At the DD-PBE0 level, substitutional N at the O site in amorphous InGaZnO₄ (at an O site originally bonded to Ga at 1.85 Å, Ga at 1.86 Å, Zn at 2.11 Å) (remark: a learned potential made the glass; not checked against measurements, and a related check on crystals missed; a single hole may be bound too weakly; one site in one model) shows a charge-state transition level (0/−) under the CBM of 1.23 eV and a charge-state transition level (0/−) referenced to the VBM of 2.10 eV.
At the HSE06 hybrid DFT level, F_O in amorphous In-Ga-Zn-O (In:Ga:Zn = 2:1:1) (at an O site originally bonded to Ga at 1.87 Å, In at 2.05 Å, In at 2.14 Å) (remark: a learned potential made the glass; not checked against measurements; one site in one model; includes a lasting rearrangement of the glass) shows a charge-state transition level (+/−) under the CBM of -0.45 eV.